Within rev-vdW-DF2, the reaction MoI2* → MoI* + I* on Mo(110) precovered with 10.7 N per nm² (1.12 nm² cell) (remark: this method missed its lab check on clean surfaces' barriers; the surface itself rearranges; the layer has a lower arrangement that the search missed; the barrier may be too high, as the path starts above the reactants' lowest state; the layer rearranges into a higher form than its reference, and a lower one may exist) is found to have a forward barrier E_a,fwd, referenced to the adsorbed reactant of 1.43 eV.
Within optB88-vdW//rev-vdW-DF2, CH3C(CH2)N* dissociation to CH3C(CH)N* + H* over the hexagonal MoSi2(10-11) surface with Si termination (remark: the same calculation in rev-vdW-DF2 missed its lab check) is found to have a forward barrier E_a,fwd, referenced to the adsorbed reactant of 1.00 eV.
Within r2SCAN+rVV10//rev-vdW-DF2, the reaction CH3CH* → CH2CH* + H* on N-terminated ε-TaN(10-11) (remark: the same calculation in rev-vdW-DF2 missed its lab check; the barrier may be too low, as DFT didn't follow the whole path) is found to have a forward barrier E_a,fwd, referenced to the adsorbed reactant of 0.56 eV.
Within r2SCAN+rVV10//rev-vdW-DF2, CH2CHCHCH2O* → CH2CHCCH2O* + H* on Ru(10-15) (remark: the same calculation in rev-vdW-DF2 missed its lab check) is found to have a forward barrier E_a,fwd, referenced to the adsorbed reactant of 0.50 eV.